Fm-3m Au(111)/P6/mmm YSi2(10-11) interface
functional: r2SCAN+rVV10
interfacial work of separation: 2.10 J/m²
shortest distance across the interface: 2.40 Å
work function of the film minus that of the substrate: 1.22 eV

Fm-3m SrF2(110)/I4mm BaSrTi2O6(110) [perovskite (100)] interface, fit 2
functional: r2SCAN+rVV10
interfacial work of separation: 1.37 J/m²
shortest distance across the interface: 2.01 Å
interface dipole potential step ΔV: -1.14 eV

P-6m2 NbN(10-10) on I41/amd HfSiO4(110)
functional: r2SCAN+rVV10
remark: this method failed a lab check: work of separation
interfacial work of separation: 1.29 J/m²

P63/mmc Sr(0001)/P63/mmc Nb2AlC(0001) interface
functional: r2SCAN+rVV10
interfacial work of separation: 2.08 J/m²
shortest distance across the interface: 3.14 Å
work function of the film minus that of the substrate: -1.96 eV

Pm-3m TmIn3(100) on Fm-3m MgO(100)
functional: r2SCAN+rVV10
remark: this method failed a lab check: work of separation
interfacial work of separation: 0.686 J/m²

Fm-3m SrF2(111)/F-43m ZnSe(111)A interface, fit 2
functional: r2SCAN+rVV10
interfacial work of separation: 0.637 J/m²
shortest distance across the interface: 2.17 Å
interface dipole potential step ΔV: -0.947 eV

Pm-3m CoAl(100)/Pbca PdS2(001) interface
functional: r2SCAN+rVV10
remark: this method failed a lab check: work of separation
interfacial work of separation: 3.12 J/m²

P63/mmc Ti(0001)/R-3m PdCoO2(0001) interface, fit 3
functional: r2SCAN+rVV10
interfacial work of separation: 7.39 J/m²
shortest distance across the interface: 2.13 Å
work function of the film minus that of the substrate: -3.00 eV

R-3m YOF(0001)/P63/m Sr3GaN3(0001) interface
functional: r2SCAN+rVV10
interfacial work of separation: 0.599 J/m²
shortest distance across the interface: 2.51 Å
interface dipole potential step ΔV: 0.115 eV

Fd-3m Ge(110)/Cc Cu2GeSe3(010) interface
functional: r2SCAN+rVV10
interfacial work of separation: 1.76 J/m²
shortest distance across the interface: 2.31 Å
interface dipole potential step ΔV: -0.259 eV

Fm-3m CoSi2(110)/Pbcn Mo2C(010) interface
functional: r2SCAN+rVV10
interfacial work of separation: 4.10 J/m²
shortest distance across the interface: 1.90 Å
work function of the film minus that of the substrate: 0.656 eV

Fm-3m Pt(111)/Pm-3m NbIr3(111) interface
functional: r2SCAN+rVV10
interfacial work of separation: 5.14 J/m²
shortest distance across the interface: 2.73 Å
work function of the film minus that of the substrate: 0.533 eV